DFT results

amorphous In-Ga-Zn oxide (In:Ga:Zn = 2:1:1), O atom (neighbours Ga at 1.82 Å (which has 4 O), In at 2.13 Å (5 O), Zn at 2.21 Å (5 O), In at 2.45 Å (6 O)), defect-free, quenched sample 5, 1 eV broadening, energy scale calibrated to ZnO's measured peak
functional: LAK with a full core hole on r²SCAN geometries
remark: not checked against measurements; a learned potential made the glass
peak cross-section of the O K-edge absorption (1st of 5 peaks): 0.87 Mb
peak cross-section of the O K-edge absorption (2nd of 5 peaks): 0.84 Mb
peak cross-section of the O K-edge absorption (3rd of 5 peaks): 0.78 Mb
peak cross-section of the O K-edge absorption (4th of 5 peaks): 0.77 Mb
peak cross-section of the O K-edge absorption (5th of 5 peaks): 0.34 Mb

rutile GeO2 (P4_2/mnm), nearest-neighbor Si(Ge)–Ga(Ge) pair, minimum-energy configuration at every charge state
functional: HSE06
remark: the supercell may bias an open shell's anisotropy; not checked against measurements
change in formation energy at a hydrostatic volume change of -1.5% (charge 0): -19 meV
change in formation energy at a hydrostatic volume change of +1.5% (charge 0): 14 meV
change in formation energy at -2% biaxial strain in the (001) plane (charge 0): -24 meV
change in formation energy at +2% biaxial strain in the (001) plane (charge 0): -8 meV
change in formation energy at -1% strain under uniaxial stress along [100] (charge 0): -2 meV
change in formation energy at +1% strain under uniaxial stress along [100] (charge 0): 1 meV

wurtzite ZnO, nearest-neighbor Mg(Zn)–Cu(Zn) pair, charge +1, spin 1, about C1 symmetry, nucleus: Zn with 4 O at 1.95 to 2.04 Å, 3.29 Å from the atom with the most spin
functional: r²SCAN on HSE06 geometries
remark: the isotropic part lacks core polarization
isotropic ⁶⁷Zn hyperfine coupling a: -4.25 MHz
axial ⁶⁷Zn hyperfine coupling b (A∥ = a + 2b): -0.58 MHz

surface Al(CH3)3 splitting into Al(CH3)2 and CH3, all adsorbed, on Al/Rh-terminated RhAl(110) precovered with 11.9 F per nm², 1.01 nm² surface supercell
functional: harmonic transition-state theory on rev-vdW-DF2
remark: this method missed its lab check on clean surfaces' barriers; the surface itself rearranges; the layer rearranges into a lower form than its reference; an adsorbed state may be short-lived; it may split as it lands; the layer has a lower arrangement that the search missed; the saddle has no imaginary mode on a rigid slab; counts from the reactant's rearranged layer; may include a further rebuilding of the surface; may be too fast, as any rise to the separated fragments isn't counted
log10 of the forward rate constant in s⁻¹ (200 °C): 11.9
log10 of the forward rate constant in s⁻¹ (300 °C): 12.0
log10 of the forward rate constant in s⁻¹ (400 °C): 12.0

m-ZrO2, nearest-neighbor O(i)–Cl(O) pair, charge -2, spin 1/2, on the O site with 3 Zr at a mean 2.09 Å, about C1 symmetry, nucleus: Zr with 7 O at 2.06 to 2.28 Å, 3.15 Å from the atom with the most spin
functional: PBEsol on HSE06 geometries
net spin on the atom (in its Voronoi cell): 0.146 electrons

gallium zinc oxide (amorphous, 1 Ga per 1 Zn), O atom (bonded to 1 Ga and 2 Zn; 3.01 Å from the defect) at an O vacancy (charge +2; the missing O was bonded to 2 Ga and 1 Zn; nearest metals Zn at 2.5 Å, Ga at 2.9 Å, Ga at 2.9 Å, Zn at 2.9 Å and Ga at 3.1 Å)
functional: r2SCAN
remark: not checked against measurements; a learned potential made the glass; includes a lasting rearrangement of the glass; without the cell's charged background, about 0.2 eV higher per unit of positive charge; with the core hole its sign may differ
initial-state O 1s binding-energy shift (relative to its element's mean in the defect-free film): -0.50 eV
initial-state O 1s binding-energy shift (relative to the same atom without the defect): -0.01 eV

layered hexagonal (held flat) AlN with Si on 6.25% of the cation sites and compensating vacancies on 2.08% of the cation sites, clamped to the wurtzite phase's (0001) plane at -3% biaxial strain, one quasi-random Al44Si3N48 cell
functional: PBEsol
remark: not checked against measurements
lattice constant a: 3.011 Å
lattice constant c: 4.650 Å

surface dissociation step CHNH2* + * → CNH2* + H* on Al/Ru-terminated RuAl(110)
functional: rev-vdW-DF2
remark: not checked against measurements
reaction energy (each species adsorbed separately): -0.74 eV

the gas-phase reaction Ir2Cl6 → 2 IrCl3
functional: ωB97M(2)//PBE0-D3(BJ)
remark: not checked against measurements; an entropy counts only the lowest spin's states; a ground state's spin is unsure
dissociation enthalpy at 298 K: 254.6 kJ/mol

layer of atomic O on the TiN(100) surface, 5.6 O/nm²
functional: rev-vdW-DF2
remark: this method missed its lab check on pure metals; metastable, as a structure with a displaced host atom lies lower
mean adsorption energy per O atom (O taken from gaseous H2O minus H2, negative if exothermic): -0.05 eV

bare (001) facet of the β polymorph of Mo2N, ordered monolayer of the amine C18H39N (R-NH2 → RNH2*, R = octadecyl), areal density 5.54 nm⁻², 1-molecule supercell
functional: rev-vdW-DF2
remark: not checked against measurements; r2SCAN+rVV10's magnetism here may be an artefact; the uncoated surface has a lower, rebuilt form
reaction energy per molecule (from the uncoated surface and the gas, negative if favourable): -2.40 eV
reaction energy per area (from the uncoated surface and the gas, negative if favourable): -13.3 eV/nm²

single Sr atom on free-standing monolayer 1H-WS2 with a V_WS6 vacancy complex (one W and its six S neighbours missing), as adsorbed
functional: r²SCAN+rVV10
remark: this method missed its lab check
distance from the sheet's mid-plane: 1.92 Å

zinc-blende BP (F-43m), Na on B's site, charge +1, 1 unpaired electron, Na relaxed off the site
functional: r²SCAN + T-matrix
remark: not checked against measurements; leaves out scattering by the defect's spin or reorientation; rough, as its spin state depends on the k-points; rough, as an atom is too loosely held to be harmonic; its structure depends on the supercell's size
lowest resonant phonon-scattering frequency (sharp or broad, from the scattering phase shifts): 1.4 THz

Co(CO) adsorbate on the CoAl(110) slab with mixed Al–Co termination and a pre-existing adlayer of 5.5 AlCl units per nm², 0.91 nm² surface supercell
functional: rev-vdW-DF2
shortest bond from adsorbate Co to surface Al: 2.36 Å
shortest bond from adsorbate Co to surface Co: 2.52 Å
Co-C bond length within the adsorbate: 1.73 Å
C-O bond length within the adsorbate: 1.16 Å

m-HfO2, nearest-neighbor Cu(i)–La(Hf) pair, charge -1, spin 1/2, about C1 symmetry, nucleus: La with 7 O at 2.24 to 2.46 Å, part of the defect, 3.05 Å from the atom with the most spin
functional: PBEsol on HSE06 geometries
remark: hardly checked against measurements for such a metal; this charge is never the stable one; the isotropic part lacks core polarization
isotropic ¹³⁹La hyperfine coupling a: -3.52 MHz
axial ¹³⁹La hyperfine coupling b (A∥ = a + 2b): 0.31 MHz

W (Pm-3n), Re migration by the vacancy mechanism, on W's site, paired with a vacancy of W
functional: r2SCAN
Bader charge of Re (in the lowest state): -0.92 e
magnetic moment of Re (in the lowest state): 0 μB
relaxation volume (in the lowest state): -8.0 Å³
shortest Re-W distance (in the lowest state): 2.71 Å

clean Si(111)(2×2) with adatoms, band of the antisymmetric Ge-H stretch of GeH3 bonded to Si (4 modes per cell) at the reacting site after the step Ge2H6(g) → GeH3* + GeH3* (at an adatom and the nearest rest atom (bare Si and bare Si)), 1.5 nm² supercell
functional: PBEsol
remark: not checked against measurements; the product may have lower forms
infrared intensity (per cell, field normal to the surface): 0.3 km/mol

C1 Hf1 (Fm-3m), In(Hf) defect, Δμ_i ≤ 0 and vacancy E_f ≥ 0 as the only bounds on the rich limits, no limits from other compounds
functional: r2SCAN
remark: not checked against measurements
solution energy (Hf-rich, In from bulk In): 5.42 eV
solution energy (C-rich, In from bulk In): 3.97 eV

CH2CH2OH adsorbed on Mo(110) precovered with 2.3 acac per nm², 1.75 nm² cell, acac: acetylacetonate
functional: RPBE//rev-vdW-DF2
remark: the same calculation in rev-vdW-DF2 missed its lab check on clean surfaces; the layer has a lower arrangement that the search missed; the clean surface was searched harder than the layer; the clean surface's cell may differ in width
change in adsorption energy from the clean surface (positive if weaker): 0.69 eV

the gas-phase dissociative ionization e⁻ + BMe2(dmae) → BMe(dmae) + CH3⁺ + 2 e⁻, dmae: 2-dimethylaminoethoxo
functional: PBE0-D3(BJ)//ωB97X-D3(BJ)
remark: not checked against measurements
thermochemical threshold energy at 0 K: 13.93 eV

Cl_O defect in a-In-Zn-O (In/Zn = 1/5), site: O, original bond lengths: O–Zn 2.00 and 2.11 Å, O–In 2.15 and 2.21 Å
functional: HSE06 (relaxed in HSE06)
remark: a learned potential made the glass; not checked against measurements; one site in one model; may include the glass's own relaxation
Fermi level, counted upwards from the conduction band minimum, at which the ion takes two electrons and parts into a neutral O vacancy and a distant ion (charge +1): 0.55 eV

α-cristobalite SiO2 (101) bearing 2.4 Me3SiO groups/nm² and 2.4 OH/nm², reaction O-H* + InMe3 → O-InMe2* + CH4 (first ligand exchange), 1.63 nm² surface cell
functional: rev-vdW-DF2//r²SCAN+rVV10
remark: not checked against measurements
adsorption energy before reaction (negative if bound): -0.53 eV
reaction energy (from the separated reactants to the separated products): -1.06 eV
reaction energy (from the separated reactants to the separated products, at the best site found): -1.45 eV
reaction energy (from the separated reactants to the adsorbed products, before desorption): -1.27 eV
desorption energy of the gaseous product: 0.21 eV

O vacancy near the interface of a Hf0.5Zr0.5O2 and SiO2 bilayer on Si(001), Hf0.5Zr0.5O2 outermost, 2.7 Å into the amorphous Hf0.5Zr0.5O2 from interface 2, the first interface of SiO2 with Hf0.5Zr0.5O2, at a site bonded to 1 Hf + 2 Zr
functional: HSE06
remark: one site in one model; a metastable level; this method missed its lab check
transition level above valence band of Si (+1/0): 0.84 eV
transition level below conduction band of Si (+1/0): 0.29 eV
transition level above valence band of amorphous SiO2 (+1/0): 4.31 eV
transition level below conduction band of amorphous SiO2 (+1/0): 3.16 eV
transition level above valence band of amorphous Hf0.5Zr0.5O2 (+1/0): 3.98 eV
transition level below conduction band of amorphous Hf0.5Zr0.5O2 (+1/0): 1.32 eV

amorphous Al2O3 on amorphous InGaZnO4, O atom (bonded to 2 Ga at 1.82 Å and 1 Zn at 1.92 Å; 3.0 Å from the defect's centre; 2.5 Å into the amorphous InGaZnO4 from the interface) at an O vacancy with added S (charge 0; 2.6 Å into the amorphous InGaZnO4 from the interface) in a stack
functional: HSE06 ΔSCF
remark: atoms' shifts narrowly missed their lab check; one small model of the interface
core-level O 1s binding-energy shift (relative to the same atom without the defect): -0.11 eV